Simulation summary

Rb$_6$CdBr$_8$F$_{32}$ (P422) was studied in r2SCAN+rVV10, where its total magnetic moment per atom equals 0.00 Bohr magnetons per atom.
Within HSE06, intermetallic RaBaPb (Pnma) is found to have a total magnetic moment per atom of 0.00 Bohr magnetons per atom.
Within r2SCAN, sodium vanadium molybdenum oxide (NaVMoO$_6$) (P2$_1$/m) is found to have a calculated band gap E$_g$ of 3.05 eV.
sodium zinc antimonide (NaZnSb) (P4/nmm) was studied in r2SCAN+rVV10, for the best-conducting or the mean polarisation, where its photon energy at which the interband ε$_2$ reaches 1 for the best-conducting or the mean polarization equals 1.64 eV.